Calculated properties

We ran r2SCAN on La2ScPd4Ga3 in P-4m2 and found that its electron occupation of the 5d subshell per lanthanum atom is 2.0, its DOS-weighted average of E − E_F over occupied La 5d states is -2.25 eV, its electron occupation of the 4f subshell per lanthanum atom is 0.2, its DOS-weighted average of E − E_F over occupied La 4f states is -1.89 eV, its electron occupation of the 3d subshell per scandium atom is 1.7 and its DOS-weighted average of E − E_F over occupied Sc 3d states is -2.03 eV.
We ran r2SCAN on LiPmS2 in R-3m and found that its electron occupation of the 5d subshell per promethium atom is 1.8, its electron occupation of the 3p subshell per sulfur atom is 4.9 and its DOS-weighted average of E − E_VBM over occupied S 3p states is -1.67 eV.
When Ce4Rh12Si in Im-3m is calculated with r2SCAN, the electron occupation of the 3p subshell per silicon atom is 2.6 and the DOS-weighted average of E − E_F over occupied Si 3p states is -4.31 eV.
We ran r2SCAN+rVV10 on EuSe in Pm-3m and found that its electron occupation of the 5d subshell per europium atom is 1.4, its electron occupation of the 4f subshell per europium atom is 6.9, its DOS-weighted average of E − E_F over occupied Eu 4f states is -0.38 eV, its electron occupation of the 4p subshell per selenium atom is 4.6 and its DOS-weighted average of E − E_F over occupied Se 4p states is -3.44 eV.
We ran r2SCAN on LaMgNi2Zn2 in P-3m1 and found that its electron occupation of the 3d subshell per zinc atom is 10 and its DOS-weighted average of E − E_F over occupied Zn 3d states is -7.36 eV.
When Cu9O2(PO4)4(OH)2 in P-1 is calculated with r2SCAN+U, the electron occupation of the 3d subshell per copper atom is 9.2, the DOS-weighted average of E − E_VBM over occupied Cu 3d states is -3.30 eV, the electron occupation of the 1s subshell per hydrogen atom is 0.3, the DOS-weighted average of E − E_VBM over occupied H 1s states is -6.54 eV, the electron occupation of the 3p subshell per phosphorus atom is 1.0 and the DOS-weighted average of E − E_VBM over occupied P 3p states is -5.71 eV.
When CaLaRu2Si2 in P4mm is calculated with r2SCAN, the electron occupation of the 5d subshell per lanthanum atom is 2.2, the DOS-weighted average of E − E_F over occupied La 5d states is -2.26 eV, the electron occupation of the 4f subshell per lanthanum atom is 0.2, the DOS-weighted average of E − E_F over occupied La 4f states is -1.80 eV, the electron occupation of the 4d subshell per ruthenium atom is 7.6 and the DOS-weighted average of E − E_F over occupied Ru 4d states is -2.63 eV.
When C16H12N2O3 in P-1 is calculated with r2SCAN+rVV10, the electron occupation of the 2p subshell per nitrogen atom is 3.6 and the DOS-weighted average of E − E_VBM over occupied N 2p states is -4.65 eV.
When LiGeVO5 in P2_1/m is calculated with r2SCAN, the electron occupation of the 2p subshell per oxygen atom is 4.9 and the DOS-weighted average of E − E_VBM over occupied O 2p states is -2.56 eV.
When PbNi6Mn2Te3O18 in P6_3/m is calculated with r2SCAN+U, the electron occupation of the 6s subshell per lead atom is 1.9, the DOS-weighted average of E − E_VBM over occupied Pb 6s states is -6.08 eV, the electron occupation of the 6p subshell per lead atom is 0.8, the DOS-weighted average of E − E_VBM over occupied Pb 6p states is -3.75 eV, the electron occupation of the 3d subshell per nickel atom is 8.2 and the DOS-weighted average of E − E_VBM over occupied Ni 3d states is -2.76 eV.
When RuTaO4 in I4_1md is calculated with r2SCAN, the electron occupation of the 4d subshell per ruthenium atom is 6.2, the DOS-weighted average of E − E_F over occupied Ru 4d states is -2.80 eV, the electron occupation of the 5d subshell per tantalum atom is 2.4, the DOS-weighted average of E − E_F over occupied Ta 5d states is -5.85 eV, the electron occupation of the 2p subshell per oxygen atom is 4.9 and the DOS-weighted average of E − E_F over occupied O 2p states is -5.03 eV.
When K2AgCuCl6 in C2/m is calculated with r2SCAN+U+rVV10, the electron occupation of the 3p subshell per potassium atom is 6.0, the DOS-weighted average of E − E_F over occupied K 3p states is -12.35 eV, the electron occupation of the 4d subshell per silver atom is 9.5, the DOS-weighted average of E − E_F over occupied Ag 4d states is -3.58 eV, the electron occupation of the 3d subshell per copper atom is 9.4 and the DOS-weighted average of E − E_F over occupied Cu 3d states is -3.64 eV.
We ran r2SCAN on Ti3Sn2O10 in Cmm2 and found that its electron occupation of the 2p subshell per oxygen atom is 5.0 and its DOS-weighted average of E − E_VBM over occupied O 2p states is -2.71 eV.
When Fr2CoMnS4 in Fddd is calculated with r2SCAN+rVV10, the electron occupation of the 3d subshell per cobalt atom is 7.3, the DOS-weighted average of E − E_VBM over occupied Co 3d states is -3.86 eV, the electron occupation of the 3d subshell per manganese atom is 5.4, the DOS-weighted average of E − E_VBM over occupied Mn 3d states is -3.11 eV, the electron occupation of the 3p subshell per sulfur atom is 4.9 and the DOS-weighted average of E − E_VBM over occupied S 3p states is -3.00 eV.
When Ca2GaAlO5 in Cmc2_1 is calculated with r2SCAN, the electron occupation of the 4s subshell per gallium atom is 0.6, the DOS-weighted average of E − E_VBM over occupied Ga 4s states is -5.48 eV, the electron occupation of the 4p subshell per gallium atom is 0.8, the DOS-weighted average of E − E_VBM over occupied Ga 4p states is -3.20 eV, the electron occupation of the 3p subshell per aluminum atom is 0.7 and the DOS-weighted average of E − E_VBM over occupied Al 3p states is -3.52 eV.
We ran r2SCAN on Ru in R-3m and found that its electron occupation of the 4d subshell per ruthenium atom is 7.1 and its DOS-weighted average of E − E_F over occupied Ru 4d states is -3.31 eV.
We ran r2SCAN on Zr4NbZn5 in P4/mmm and found that its electron occupation of the 4d subshell per zirconium atom is 3.5, its DOS-weighted average of E − E_F over occupied Zr 4d states is -1.77 eV, its electron occupation of the 4d subshell per niobium atom is 4.8, its DOS-weighted average of E − E_F over occupied Nb 4d states is -1.92 eV, its electron occupation of the 3d subshell per zinc atom is 9.9 and its DOS-weighted average of E − E_F over occupied Zn 3d states is -7.33 eV.
When C5H9NO3S in P2_12_12_1 is calculated with r2SCAN+rVV10, the electron occupation of the 2p subshell per carbon atom is 2.5, the DOS-weighted average of E − E_VBM over occupied C 2p states is -5.24 eV, the electron occupation of the 1s subshell per hydrogen atom is 0.6, the DOS-weighted average of E − E_VBM over occupied H 1s states is -5.51 eV, the electron occupation of the 2p subshell per oxygen atom is 4.7 and the DOS-weighted average of E − E_VBM over occupied O 2p states is -3.71 eV.
When La3PI3 in I4_132 is calculated with r2SCAN+rVV10, the electron occupation of the 5p subshell per iodine atom is 5.2 and the DOS-weighted average of E − E_F over occupied I 5p states is -4.83 eV.
When V2P in P-62m is calculated with r2SCAN, the electron occupation of the 3d subshell per vanadium atom is 4.1, the DOS-weighted average of E − E_F over occupied V 3d states is -2.12 eV, the electron occupation of the 3p subshell per phosphorus atom is 3.7 and the DOS-weighted average of E − E_F over occupied P 3p states is -5.11 eV.
When Mn4As3P in Pmm2 is calculated with r2SCAN, the electron occupation of the 3p subshell per phosphorus atom is 4.0 and the DOS-weighted average of E − E_F over occupied P 3p states is -3.84 eV.
We ran r2SCAN on RbBi(SCN)4 in P2_12_12 and found that its electron occupation of the 4p subshell per rubidium atom is 6.0, its DOS-weighted average of E − E_VBM over occupied Rb 4p states is -9.37 eV, its electron occupation of the 6s subshell per bismuth atom is 1.9, its DOS-weighted average of E − E_VBM over occupied Bi 6s states is -9.21 eV, its electron occupation of the 6p subshell per bismuth atom is 1.6 and its DOS-weighted average of E − E_VBM over occupied Bi 6p states is -4.53 eV.
When ZrPd2Zn2 in C2/m is calculated with r2SCAN, the electron occupation of the 4d subshell per zirconium atom is 3.3, the DOS-weighted average of E − E_F over occupied Zr 4d states is -2.85 eV, the electron occupation of the 4d subshell per palladium atom is 9.3, the DOS-weighted average of E − E_F over occupied Pd 4d states is -3.73 eV, the electron occupation of the 3d subshell per zinc atom is 9.9 and the DOS-weighted average of E − E_F over occupied Zn 3d states is -7.79 eV.
We ran r2SCAN on YbCo3P2 in Pmmn and found that its electron occupation of the 5d subshell per ytterbium atom is 2.3, its electron occupation of the 4f subshell per ytterbium atom is 13.6, its DOS-weighted average of E − E_F over occupied Yb 4f states is -0.46 eV, its electron occupation of the 3d subshell per cobalt atom is 7.9, its DOS-weighted average of E − E_F over occupied Co 3d states is -2.14 eV and its electron occupation of the 3p subshell per phosphorus atom is 3.7.